DFT results

tetragonal PtV in P4/mmm, +2% equibiaxial strain in (001)
functional: HSE06 hybrid DFT
electronic density of states near the Fermi level (within about 0.2 eV): 0.451 states/eV per atom
average v$_{F}$: 6.532 10⁵ m/s
total energy per atom referenced to zero strain: 17.35 meV/atom
mean biaxial stress (tension positive): 9.957 GPa

Zr2SnS3Se3 in P3m1
functional: r2SCAN meta-GGA
effective mass of electrons: 0.47 m0

InGa7Se6S2 in P3m1
functional: r2SCAN+D3(BJ)
remark: without LO-TO splitting
highest Γ-point phonon frequency: 329 cm^-1

rhombohedral Ir$_{3}$S$_{8}$ in R-3
functional: r2SCAN meta-GGA
incompressibility: 125 GPa

tetragonal Cd$_{4}$MgSe$_{2}$Te$_{3}$ in I-4m2
functional: SevenNet-0 (machine-learned potential)
incompressibility: 37 GPa

orthorhombic WTiTa$_{2}$Si$_{4}$ in Pmm2
functional: PET-OMAD-S (machine-learned potential)
incompressibility: 182 GPa

rhombohedral TaLaAs$_{2}$ in R-3m
functional: DFT (PBEsol)
directionally averaged resistivity–mean free path product: 22.70 10⁻¹⁶ Ω m²
(ρλ)_ab: 20.19 10⁻¹⁶ Ω m²
ρ$_{0λ}$ along c: 30.22 10⁻¹⁶ Ω m²
Poisson's ratio from the Hill-averaged bulk and shear moduli: 0.291
polycrystalline longitudinal sound velocity: 4.569 km/s
polycrystalline shear wave velocity: 2.480 km/s

monoclinic K$_{3}$Cs$_{5}$S$_{2}$Se$_{2}$ in Cm
functional: DFT (PBEsol)
polycrystalline shear wave velocity: 1.327 km/s
elastic-constant Debye temperature T$_{D}$: 128.0 K

tetragonal In$_{2}$ZnAl$_{3}$ in P4/mmm
functional: rMS-RPBEl
atomic volume: 19 Å³/atom

trigonal Cu$_{3}$KO$_{2}$ in P-3m1
functional: r2SCAN meta-GGA
atomic volume: 18 Å³/atom

trigonal AgAuF$_{6}$ in P312
functional: r2SCAN-L
remark: doubtful
harmonic average of the effective mass of holes over crystal directions: 1.081 m0

PbZn4S3Se2 in C2/m
functional: r2SCAN meta-GGA
average distance from the Zn site to its 6 nearest neighbors: 2.654 Å